Calculated properties

Within ωB97M-V//ωB97X-D3(BJ), the unimolecular gas-phase decomposition of Fe(NO) to Fe + NO (remark: not checked against measurements; a ground state's spin is unsure; spin-contaminated) is found to have a D_0 of 0.79 eV.
an adlayer of atomic C on Ru/Si-terminated CsCl-type RuSi(110) (surface cell area 0.97 nm²) was studied in r2SCAN+rVV10//rev-vdW-DF2 (remark: not checked against measurements; the surface itself rearranges), where its mean reaction energy per adsorbate for forming the adlayer from CH₄(g) and H₂(g), at 5.1 nm⁻² equals 2.66 eV and its mean reaction energy per adsorbate for forming the adlayer from CH₄(g) and H₂(g), at 13.4 nm⁻² equals 2.87 eV.
Within PBEsol ΔSCF on r2SCAN+rVV10 geometries, a C atom (bonded to H, N and C, and to 2 Mo of the surface) of intact adsorbed pyridine on clean Mo(110) (adsorbed at a surface density of 0.89 × 10¹⁴ per cm²) (remark: its lab check passed, but had no case like this) is found to have a C 1s BE (vs. E_F, one-point calibration to experiment) of 285.24 eV.
Within rev-vdW-DF2, the reaction Si2H6* → 2 SiH3* on Ni/Si-terminated NiSi(111) is found to have a transition-state Si–Si bond length for the bond being broken of 2.72 angstrom, a transition-state imaginary-mode wavenumber with immobile slab atoms, sign dropped of 170 cm-1, a Q_ads^TS (Bader, net) of 0.01 e and a ZPE correction to E_a,fwd of -0.06 eV.
Within RPBE//r2SCAN+rVV10, the reaction O-Hf(C5H5)(NMe2)2* + O3 → O-Hf(C5H5)(NMe2)(NMeCH2-OOOH)* (oxidant's insertion; following O-H* + HfCp(NMe2)3 → O-Hf(C5H5)(NMe2)2* + HNMe2; the grafted Hf is bonded to one O of the surface) on alpha-cristobalite SiO₂ (101) surface, single silanol coverage 4.9 /nm² (1.63 nm² surface cell) (remark: not checked against measurements; a barrierless path may exist; a higher saddle may lie on the way; a lower path may exist; an electron probably moves on adsorption; one determinant describes ozone poorly; the surface has already gained unpaired spins) is found to have an activation energy with respect to the adsorbed reactant of -0.25 eV and an overall barrier height, largest energy difference between any state and a later, higher one of 0.00 eV.
The reaction Y* + 3 HCl(g) + 2 CO(g) → Y vacancy holding 3 H + YCl3(CO)2(g) at a top Y atom (originally bonded to 5 O) on clean Y₂O₃(111) slab with the bixbyite structure (1.94 nm² surface cell) was studied in rev-vdW-DF2//r2SCAN+rVV10 (remark: not checked against measurements), where its overall energy of reaction per atom etched equals -1.26 eV.
Within PBE0-D3(BJ)//ωB97X-D3(BJ), the gas-phase abstraction MoOCl4 + CH3 → MoOCl3 + CH3Cl (remark: the same calculation in ωB97M-V missed its lab check on activation energies) is found to have a Δ‡H at 298 K (doublet PES, referenced to separated reactants) of -15.0 kJ mol⁻¹.
the gas-phase ligand-exchange reaction Al(CH₃)₂Cl + AlH₃ → AlH(CH₃)Cl + AlH₂(CH₃) was studied in ωB97X-D3(BJ), where its distance between the Al and C atoms of the reacting bond in the first reactant equals 1.94 angstrom, its Al–C Mayer bond order in the first reactant (reacting bond) equals 1.10, its Al Hirshfeld charge (first reactant) equals 0.58 e, its bond distance d(Al–H) (reactant 2, reacting bond) equals 1.59 angstrom, its Mayer bond order of the reacting Al-H bond in the second reactant equals 0.95 and its charge on the aluminum centre in the second reactant by Hirshfeld partitioning equals 0.49 e.
the protolytic elimination of HCl from ZnCl₂ + CH₃OH to form Zn(CH₃O)Cl in the gas phase was studied in ωB97M-V//ωB97X-D3(BJ), where its molar reaction enthalpy Δ_rH at T = 298 K equals 94.3 kJ mol⁻¹, its free enthalpy of reaction Δ_rG at 100 °C and 1 bar equals 92.8 kJ mol⁻¹, its free enthalpy of reaction Δ_rG at 200 °C and 1 bar equals 92.6 kJ mol⁻¹, its free enthalpy of reaction Δ_rG at 300 °C and 1 bar equals 92.3 kJ mol⁻¹ and its free enthalpy of reaction Δ_rG at 400 °C and 1 bar equals 92.0 kJ mol⁻¹.
Within ωB97M-V/SMD//B3LYP-D4 with no outer waters, [Cu(C₂H₃N₃)₂]⁺(aq) (linear, singlet, ligand bound by 2 ring N, protonated at ring N ×2; ligand, in any protonation state: 1,2,4-triazole) is found to have a Cu–N(ring) Wiberg bond index of 0.27.
One CO2 molecule in amorphous hydrogenated silicon carbide (a-SiC:H) containing 42 at.% hydrogen (Si₄₀C₄₄H₆₀ model) (transition state at a single cell's bottleneck: centre to nearest atom of the empty glass 1.48 Å, shortest guest–glass separation C···H 2.00 Å) was studied in r2SCAN+rVV10 (remark: the glass is a bond-switching model; for the intact gas, which may also react with the glass), where its net charge of the molecule from Bader analysis equals -0.08 e, its r_max (longest bond in the molecule) equals 1.169 angstrom, its greatest distance moved by any atom of the glass equals 0.99 angstrom and its strain energy E_strain of the host glass equals 0.44 eV.
The reaction NH2* → NH2(g) (desorption of a radical) at a surface C atom on otherwise H-passivated 4H-SiC(0001̄) (adjacent C-H group, surface supercell of 0.98 nm²) was studied in HSE06-D3(BJ)//r2SCAN+rVV10 (remark: not checked against measurements), where its reaction energy for desorption equals 3.52 eV.
electron-attachment-induced CO loss from gas-phase MnCl(CO)₃ giving MnCl(CO)₂⁻ was studied in PBE0-D3(BJ)//ωB97X-D3(BJ) (remark: not checked against measurements; the double hybrid and the other functionals disagree; a ground state's spin is unsure), where its thermochemical reaction threshold ΔE(0 K) equals -1.00 eV.
[12̄10](202̄5) STGB of hcp Re was studied in DFT (PBEsol) (remark: the same calculation in r2SCAN missed its lab check; a lower structure may exist), where its grain-boundary energy, γ_GB equals 1.350 J/m2.
A Si atom (bonded to 4 O at 1.59 to 1.65 Å; 1.9 Å into the amorphous SiO2 from the interface) in a stack of amorphous SiO₂ with an amorphous Al₂O₃ overlayer was studied in PBEsol ΔSCF on HSE06 geometries (remark: atoms' shifts narrowly missed their lab check; one small model of the interface; the frozen core made Si's shifts 12% too large in test molecules), where its Si 2p BE shift (reference: mean peak position inside the amorphous SiO₂ film) equals -0.24 eV, its Si 2p binding energy shift without final-state screening, measured from the average line inside the amorphous SiO₂ equals -0.10 eV and its electronic relaxation contribution to the Si 2p BE shift from the average over interior silicon atoms of the amorphous SiO₂ equals -0.14 eV.
The point defect Oᵢ in orthorhombic Ni₅Al₃ in Cmmm (with lattice parameters ordered a < b) was studied in r2SCAN + defect scattering theory (remark: not checked against measurements), where its Tr(Δρ_0)/(3c) (c → 0) equals 23.2 μΩ cm per at.%, its dρ_0,a/dc (c → 0) equals 19.7 μΩ cm per at.%, its b-axis residual resistivity per atomic percent in the dilute limit equals 31.5 μΩ cm per at.% and its out-of-plane (c-axis) residual resistivity per at.%, dilute limit equals 18.3 μΩ cm per at.%.
Within rev-vdW-DF2, CH₃CCHCCH* on Al/Ir-terminated IrAl(110) (remark: this method missed its lab check) is found to have a formation energy relative to CH₄(g) and H₂(g) of 5.03 eV.
Within HSE06 hybrid DFT, H interstitial in amorphous InGaZnO₄ (cooling rate 270 K/ps) (site-averaged (3 sites), 1 Ga around each site) (remark: a learned potential made the glass; not checked against measurements; in r2SCAN it would probably ionise first at some sites) is found to have an easiest single-hop barrier for hydrogen migration among the metal cations, charge state -1 of 0.69 eV.
an isolated pair of neutral Na and Ir atoms (lowest electronic state found, relative to the separate atoms) was studied in scalar-relativistic r2SCAN (remark: not checked against measurements), where its interaction potential at an internuclear distance of 0.6 Å equals 682.9 eV, its interaction potential at an internuclear distance of 0.7 Å equals 398.2 eV and its interaction potential at an internuclear distance of 0.8 Å equals 244.1 eV.
Within HSE06 ΔSCF, a Si atom (bonded to 4 O at 1.59 to 1.77 Å; 1.7 Å from the defect's centre; 3.4 Å into the amorphous Si4O5N2 from the interface) at an N vacancy (charge +1; 3.7 Å into the amorphous Si4O5N2 from the interface) in a stack of Si₄O₅N₂ layer on the (001) surface of silicon (remark: atoms' shifts narrowly missed their lab check; one small model of the interface; atoms move off their sites; the frozen core made Si's shifts 12% too large in test molecules) is found to have a Si 2p CLS vs. the same atom with the defect absent of 1.74 eV.
Within HSE06 (relaxed in HSE06) + transition-state theory with r2SCAN prefactors, O-site vacancy in amorphous quaternary In–Ga–Zn–O, In:Ga:Zn = 1:4:1 (sample #8, 174 atoms) (remark: a learned potential made the glass; not checked against measurements) is found to have an activation energy of diffusion for the defect in the +2 charge state, 100–400 °C of 1.29 eV and a log10 of the frequency factor D_0 for diffusion in cm²/s, charge +2, 100–400 °C of -1.1.
cyclo[CCHCHCHCH]* → CHCHCHCCH* on the Hf/N-terminated (100) surface of HfN was studied in rev-vdW-DF2, where its transition-state C–C bond length for the bond being broken equals 2.31 angstrom, its transition-state imaginary-mode wavenumber with immobile slab atoms, sign dropped equals 225 cm-1, its Q_ads^TS (Bader, net) equals -1.78 e and its ZPE correction to E_a,fwd equals -0.14 eV.
Within HSE06 on r2SCAN+rVV10 geometries, the antipolar Pbca phase of Hf₀.₅Zr₀.₅O₂ with Lu and Nb substituted on 12.5% and 12.5% of the cation sites, respectively (stress-free, Hf₁₂Zr₁₂Lu₄Nb₄O₆₄ SQS supercell, one configuration) (remark: not checked against measurements) is found to have a calculated band gap (counting any defect levels) of 4.47 eV.
a single Ru adatom on Ir(1 ML, pseudomorphic)/Cu(111) was studied in RPBE (remark: not checked against measurements; functionals disagree on its spin; the added element's arrangement is assumed), where its lowest-barrier direction's hop activation energy equals 0.339 eV.